Calculated properties

When Lu<sub>2</sub>SbS<sub>3</sub>I<sub>3</sub> (P2<sub>1</sub>/m) is calculated with r2SCAN+D4, the calculated band gap is 2.04 eV.

We ran r2SCAN+U on Mn<sub>3</sub>Fe<sub>2</sub>SiO<sub>8</sub> (Imm2) and found that its volume is 10.9 Å³ per atom.

We ran r2SCAN+rVV10 on antifluorite Ag2Te (Fm-3m) and found that its density is 7.75 g/cm³, its energy above competing phases is 64 meV/atom and its states at Fermi level is 0.00 per eV per atom. Experiment gives Ag2Te (Fm-3m) a density of 8 g/cm³ (β, cubic, X-ray).

When TaBO4 (Pmn21) is calculated with r²SCAN, the formation energy is -2.82 eV per atom.

When LaBiIrO<sub>6</sub> (Pc) is calculated with r²SCAN, the formation energy is -1.74 eV per atom.

When CaS·2H<sub>2</sub>O (P4mm) (compare: mixture) is calculated with RPBE, the volume in RPBE is 11.20 Å³ per atom and the formation energy in RPBE is -1.107 eV per atom.

We ran r2SCAN+U on Rb2NiPdF6 (Pmma) and found that its largest atomic moment is 1.72 μB, its magnetisation is 0.00 T and its lead of parallel spins over the best other order is -259 meV per magnetic atom.

When NHCl<sub>4</sub> (P2<sub>1</sub>/m) is calculated with r2SCAN+D4, the density is 1.95 g/cm³ and the energy above competing phases is 317 meV/atom.

When RbLiFe2O4 (P21) is calculated with r²SCAN, the volume is 15.2 Å³ per atom.

We ran r2SCAN+rVV10 on CuVBr<sub>4</sub> (Cmcm) (remark: the magnetic order is undecided) and found that its largest atomic moment is 1.95 μB, its magnetisation is 0.16 T, its size of the spin polarisation at Fermi level is 100 % and its lead of parallel spins over the best other order is 3 meV per magnetic atom.

We ran r2SCAN+U on Cr<sub>5</sub>O<sub>12</sub> (Pbcn) (element: Li) and found that its mean voltage of filling it with Li is 3.18 V and its capacity on filling it with Li is 29 mAh/g.

When MnReCl6 (R3) is calculated with r2SCAN+U, the formation energy is -1.16 eV per atom.